DFT results

BaMg4Zn (space group Pmma), (101) surface, ending in half a plane of Mg over Ba by DFT (r2SCAN) → half the trace of the surface stress tensor (tensile positive) 0.7 N/m
BaSrSi (space group Pnma), (101) surface, ending in Ba over Si, from the bulk band edges by hybrid DFT (HSE06) → VBM depth below vacuum 2.35 eV
Sr$_6$YCrB$_6$O$_{18}$ (space group R$\bar{3}$, #148), neutral Sr vacancy, in the strontium-rich limit by r2SCAN+U → E$_{form}$ 9.35 eV
monoclinic HfO$_2$ (space group P2$_1$/c, #14), Hf-site Ce by r2SCAN with HSE06 band edges → PL FWHM (300 K, hole capture, initial charge -1) 0.65 eV